DFT results

Task: estimate the MACE-MPA-0 (machine-learned potential) result for Lu1 O6 Sc2 Ti1 (R32).
Answer: formation energy from the elements -3.34 eV/atom

Task: estimate the PET-OMat-S (machine-learned potential) result for a sheet of Bi2Te2S (+1.2% uniaxial strain along a shortest lattice vector).
Answer: lowest optical phonon frequency at Γ (imaginary shown as negative) 33.89 cm⁻¹

Task: estimate the PBEsol result for BaSrHfZrO6 (P4/nmm) (+3% shear strain between [001] and [110]).
Answer: strain energy per atom 3.285 meV per atom and stress in shear 2.465 GPa

Q: What does PBEsol give for Co3 Ge1 Ni1 Si3 (R3) ((0001) plane strained biaxially by -1%)?
A: The strain perpendicular to the (0001) plane is 0.815 %.

Task: estimate the SCAN result for Li1 Pt3 (Pm-3m) (remark: doubtful).
Answer: average v_F 5.661 10⁵ m/s

Task: estimate the PBE result for Cd1 Se2 Zn1 (P-4m2) (constrained to the CdZnS2 lattice) (remark: without LO-TO splitting).
Answer: maximum zone-center phonon frequency (no LO-TO splitting) 251 cm⁻¹

Task: estimate the PBE+D3 result for Ga3 In1 Se2 Te2 (P3m1) (under uniaxial strain of +2% in the [0001] direction, other dimensions fixed).
Answer: calculated minimum vertical band gap 0.216 eV

Task: estimate the WC result for VMoGeSi3 (Amm2).
Answer: formation energy from the elements -0.43 eV/atom

Q: What does r2SCAN give for Al2 La1 O6 Y1 (P2_1/c)?
A: The V/N is 13.2 Å3/atom.

Q: What does r2SCAN give for Co5 Nb1 Ru1 Ta1 (Pmm2) (under 2.5 GPa pressure)?
A: The lattice parameter a is 3.633 angstrom, the b-axis length is 3.649 angstrom, the c-axis lattice parameter is 7.293 angstrom, the crystallographic density D_x is 11.50 g/cm3, the avg. NN distance r_NN is 2.546 angstrom and the minimum first-shell distance around Nb is 2.542 angstrom.

Q: What does PBEsol give for Fe1 Mn1 Ni3 Pd3 (Amm2) ((001) plane strained biaxially by -1.5%)?
A: The net magnetic moment μ is 1.19 Bohr magnetons per atom.

Q: What does r2SCAN give for Co1 Ge2 Ni3 O8 (Pmc2_1)?
A: The maximum local spin moment is 2.680 μB.